Q: What does HSE06 hybrid DFT give for KAg2PtF8 in P-1?
A: The computed direct band gap is 1.36 eV and the computed Eg (with SOC) is 1.31 eV.

Q: What does HSE06 hybrid DFT give for YMo16O44 in P1, No. 1?
A: The computed direct band gap is 0.97 eV.

Task: estimate the HSE06 hybrid DFT result for Li2Ca2Si2O7 in P6122, No. 178.
Answer: computed direct band gap 6.80 eV and computed Eg (with SOC) 6.61 eV

Task: estimate the HSE06 hybrid DFT result for BaGe2P2 in P42mc.
Answer: computed direct band gap 1.35 eV and computed Eg (with SOC) 1.25 eV

Task: estimate the HSE06 hybrid DFT result for KAtBr2 in R-3m, No. 166.
Answer: computed direct band gap 2.59 eV, computed Eg (with SOC) 2.04 eV and computed Eg^dir (with SOC) 2.16 eV

Q: What does HSE06 hybrid DFT give for MgP2 in P43212?
A: The computed direct band gap is 2.23 eV and the computed Eg (with SOC) is 2.14 eV.

Q: What does HSE06 hybrid DFT give for LaCrGeO5 in Pbam, No. 55?
A: The computed direct band gap is 4.24 eV.

Task: estimate the HSE06 hybrid DFT result for HgZnGeS4 in I-4.
Answer: computed direct band gap 2.43 eV, computed Eg (with SOC) 2.39 eV and computed Eg^dir (with SOC) 2.41 eV

Task: estimate the HSE06 hybrid DFT result for CsBeScTe3 in Cmcm.
Answer: computed direct band gap 1.69 eV, computed Eg (with SOC) 1.41 eV and computed Eg^dir (with SOC) 1.46 eV

Task: estimate the GW (G0W0@r2SCAN) result for La2O2(CN2) in P-3m1.
Answer: computed direct band gap 5.73 eV, quasiparticle renormalization factor Z at the VBM 0.78, quasiparticle renormalization factor Z at the CBM 0.85, computed Eg (with SOC) 5.70 eV and computed Eg^dir (with SOC) 5.70 eV

Q: What does HSE06 hybrid DFT give for Cs2NaMn(CN)6 in P21/c, No. 14?
A: The computed direct band gap is 2.58 eV.

Task: estimate the HSE06 hybrid DFT result for Bi3TiO7 in C2221, No. 20.
Answer: computed direct band gap 0.22 eV